First-principles data

compound; space group; case; functional; electron affinity [eV]
BaAlSnH; No. 156; (112̄0) surface plane, 11.4 Å film; LDA; 3.68
MgCd₃HgTe₅; No. 8; (010) surface plane, 9.2 Å film; r²SCAN; 3.78
Ca4N2BrI; R-3m; (11-20) surface, 9.3 Å film; HSE06; 1.97
RbAu₂PSe₄; No. 23; (010) surface plane, 12.0 Å film; r2SCAN+D3(BJ)-ATM; 3.53
ordered Al₀.₅Ga₀.₅N; No. 156; (112̄0) surface plane, 6.3 Å film; rSCAN; 3.47
4H-Ge; -; (101̄1) surface plane, 7.6 Å film, hydrogen-capped; PBEsol; 3.55
Ga5PSb4; Imm2; (010) surface, 10.6 Å film; HSE06; 3.80
KNaCu2Te2; P-3m1; (11-20) surface, 8.8 Å film; PBEsol; 2.69
In₂TiO₃; No. 62; (100) surface plane, 17.9 Å film; HSE06; 3.09
GeSi₂; No. 141; (001) surface plane, 12.4 Å film, hydrogen-capped; r²SCAN; 3.81
ordered K₂.₅Li₀.₅Sb; No. 166; (101̄0) surface plane, 5.1 Å film; optB88-vdW; 0.96
ordered Rb₀.₈K₀.₂I; No. 139; (110) surface plane, 14.5 Å film; PBEsol; 1.75
CaAs₂; No. 62; (010) surface plane, 3.8 Å film; r²SCAN; 4.06
BaPbHgO₂Br₂; No. 8; (010) surface plane, 10.3 Å film; r2SCAN+rVV10; 2.23
K₂OsBr₆; No. 12; (110) surface plane, 11.7 Å film; r²SCAN; 5.16
ScSiSe₃; -; Ge atom occupying a Si lattice site (GeSi) in a sheet, 1 in 8; SG4; 4.81